Simulation summary

Q: What does PET-OMat-S (machine-learned potential) give for zinc cyanamide in P63/mmc (remark: without LO-TO splitting)?
A: The highest phonon wavenumber at q = 0 (without LO–TO splitting) is 2247 cm^-1.

Q: What does hybrid DFT (HSE06) give for Cd5Sn3 in P4/mmm (remark: doubtful: it relaxed to a cell whose proportions differ from the given one's by over 8%; without LO-TO splitting)?
A: The highest phonon wavenumber at q = 0 (without LO–TO splitting) is 98 cm^-1.